DFT results

- CrOBrCl3 (space group P1): r²SCAN+rVV10 (remark: doubtful: a missing or small moment may come from starting with too little spin, or none) calculated direct band gap 0.211 eV
- C2N2S2Se (space group Pnma), +3.6% biaxial strain in the (001) plane: HSE06+D3(BJ) calculated direct band gap 3.414 eV
- C14H18Ag2Cl4N2 (space group C2/m): HSE06+D3 calculated direct band gap 1.733 eV
- Pb4CdS3Se2 (space group I4/mmm): DFT (PBEsol) (remark: doubtful: the gap is so narrow that the bands may be crossed or inverted) calculated direct band gap 0.336 eV
- C3H12AlN (space group R3m), at 1 GPa: HISS calculated direct band gap 7.441 eV
- Ti2ZrSnS8 (space group P2/m), on the lattice of Hf2ZrSnS8: evGW0@r²SCAN calculated direct band gap 1.439 eV
- YSeCl (space group Pmmn): rev-vdW-DF2 calculated direct band gap 2.229 eV
- corundum-type In2S3, +0.75% uniaxial strain along [0001]: DFT-LDA calculated direct band gap 0.437 eV; vs lab value: unstrained In2S3 (β, I41/amd): smallest direct gap = 2.03 eV (300 K, optical)
- LiZnCdGaSe4 (space group I-4), +2.25% biaxial strain in the (110) plane, other dimensions held: HSE06 hybrid DFT calculated direct band gap 2.320 eV, harmonic mean of the directional hole effective masses 0.419 m₀, energy relative to the unstrained structure 8.112 meV per atom, average in-plane normal stress (+ tensile, − compressive) 2.235 GPa
- ScAuSe2 (space group R-3m): HSE06 hybrid DFT calculated direct band gap 1.965 eV
- CdBe4S3Te2 (space group Imm2), +3.38% shear strain between [001] and [100]: r2SCAN meta-GGA calculated direct band gap 1.743 eV
- Sc2In2BN5 (space group R3m): DD-r²SCANH calculated direct band gap 2.390 eV